DFT results

rev-vdW-DF2//r2SCAN+rVV10 gives a neutral B atom on C's site in H-terminated 3C-SiC(001)-(2×1) (1.52 nm² simulation cell) (remark: r2SCAN+rVV10 missed its lab check; a carrier lies partly on the slab's underside) a segregation energy from layer 8 to layer 2, negative if favorable of -0.36 eV, a segregation energy from the eighth atomic layer to the fourth atomic layer (between the dimer rows) (negative if favourable) of 0.05 eV, a segregation energy from the eighth atomic layer to the fourth atomic layer (under a dimer row) (negative if favourable) of 0.20 eV and a segregation energy from the eighth atomic layer to the sixth atomic layer (negative if favourable) of 0.15 eV.